Simulation summary

GGA-PBEsol predicts that PtAlMn2 (No. 123) (remark: not the ground state) has a mean density of states in a window of roughly ±0.2 eV centred on EF of 0.787 states/eV per atom, an average Fermi velocity of 3.455 10⁵ m/s, a spin polarization around the Fermi energy of -0.02 %, a Voigt–Reuss–Hill shear modulus of 83.41 GPa, a Hill-averaged Young's modulus of 217.0 GPa and a stiffness matrix element C11 of 234.5 GPa.

r²SCAN+SOC predicts that Cu2Pd3W (No. 123) (+2% biaxial strain in the (001) plane) has a mean density of states in a window of roughly ±0.2 eV centred on EF of 0.503 states/eV per atom, an E_strained − E_unstrained of 4.932 meV/atom and an average of the two in-plane principal stresses (tension taken as positive) of 2.817 GPa.

mBEEF predicts that MoFePb2O6 (No. 87) has a mean density of states in a window of roughly ±0.2 eV centred on EF of 0.207 states/eV per atom, a spin polarization around the Fermi energy of -100 % and a largest single-site spin moment (m_max) of 3.944 μ_B.

HSE12s predicts that AlCu2Ca (No. 166) (on the lattice of BaCu2Al) has a mean density of states in a window of roughly ±0.2 eV centred on EF of 0.422 states/eV per atom and an average Fermi velocity of 8.139 10⁵ m/s.

vdW-DF2 predicts that ZnNi2Y2 (No. 71) (+1.5% shear strain between [100] and [010]) has a mean density of states in a window of roughly ±0.2 eV centred on EF of 0.708 states/eV per atom.

AM05 predicts that ZrTi2PdSi4 (Pm) has a mean density of states in a window of roughly ±0.2 eV centred on EF of 0.463 states/eV per atom.

GGA-PBEsol predicts that Ni3Pd2Co2 (No. 8) (+4.5% shear strain between [010] and [100]) has a mean density of states in a window of roughly ±0.2 eV centred on EF of 1.139 states/eV per atom, a spin polarization around the Fermi energy of -75.65 %, a largest single-site spin moment (m_max) of 1.890 μ_B, an E_strained − E_unstrained of 10.15 meV/atom and a tangential stress of 6.096 GPa.

r²SCAN predicts that CuRhLu2Ge4 (No. 38) has a mean density of states in a window of roughly ±0.2 eV centred on EF of 0.265 states/eV per atom.

LAK gives CaFeIrGe2 (I-4m2) (+1.5% biaxial strain in the (100) plane) a mean density of states in a window of roughly ±0.2 eV centred on EF of 0.447 states/eV per atom, a spin polarization around the Fermi energy of -0.34 % and a largest single-site spin moment (m_max) of 3.032 μ_B.

GGA-PBEsol predicts that Ga4Ag2YCa (No. 38) (-3% uniaxial strain along [100]) has a mean density of states in a window of roughly ±0.2 eV centred on EF of 0.301 states/eV per atom, an E_strained − E_unstrained of 5.930 meV/atom and a uniaxial stress (tension positive) of -3.188 GPa.

LDA gives ZrFeCoGa (F-43m) a mean density of states in a window of roughly ±0.2 eV centred on EF of 0.246 states/eV per atom and an average Fermi velocity of 2.525 10⁵ m/s.

r²SCAN gives Hf4Ru5Li (P4/mmm) (on the lattice of Hf4Ru5Zn) (remark: doubtful: the average over energy may be far from the value at the Fermi level itself, and can even change the other way) a mean density of states in a window of roughly ±0.2 eV centred on EF of 0.572 states/eV per atom.